DFT results

1. LiNiO$_2$ (No. 59): HSE06, on the structure from r2SCAN+U, of the electrons alone, at long wavelengths refractive index 2.406, birefringence 0.618